First-principles data

We ran r2SCAN+D4 on Cd2ZnS3 (Imm2) (at 6 GPa) and found that its lowest optical phonon at the zone centre (negative if imaginary) is 38.62 cm⁻¹, its mean electronic relative permittivity is 5.502 and its long-wavelength refractive index (mean over directions) is 2.345.
We ran PBE+D3(BJ) on t-selenium (+1% biaxial strain in the (0001) plane) (remark: doubtful) and found that its static permittivity is 23.8. When unstrained Se (hexagonal (grey, metallic), P3121) is measured, the static permittivity is 8.5 (at 3.3 cm wavelength).
When Mo2S2SeTe (P3m1) is calculated with r2SCAN+rVV10, the volume is 20.4 Å³/atom.
When ZnCd (Fd-3m) is calculated with PBE+SOC, the density of states within about 0.2 eV of the Fermi level is 0.364 states/eV per atom and the mean Fermi velocity is 15.34 10⁵ m/s.
We ran SevenNet-0 (machine-learned potential) on WZ indium(III) arsenide (+0.5% biaxial strain in the (0001) plane) and found that its lowest optical phonon at the zone centre (negative if imaginary) is 44.67 cm⁻¹.
We ran DFT (PBE) on Ge3C (P3m1) (-0.8% biaxial strain in the (0001) plane) and found that its volume is 17.5 Å³/atom.
We ran PET-MAD-S 1.6 (machine-learned potential) on MgCd4ZnS6 (P3m1) (-2.4% biaxial strain in the (10-10) plane) and found that its volume is 23.4 Å³/atom.
When Bi2GaAlO6 (P-6m2) is calculated with SevenNet-0+D3(BJ) (machine-learned potential), the elastic constant C44 is 91.73 GPa.
We ran r2SCAN+rVV10 on Pb2HfTiO6 (P4mm) and found that its lowest optical phonon at the zone centre (negative if imaginary) is 40.49 cm⁻¹.
When CdZnTe2 (P3m1) is calculated with DFT (PBE), the hole mass (harmonic mean over directions) is 0.219 m_e.
We ran DFT (PBEsol) on BP (boron phosphide) (F-43m) (on the lattice of BAs) and found that its mean electronic relative permittivity is 9.543. When unstrained BP (F-43m) is measured, the electronic permittivity is 7.8 (300 K).
When GeSi3C3Sn (P3m1) is calculated with GFN1-xTB (tight binding), the volume is 14.1 Å³/atom.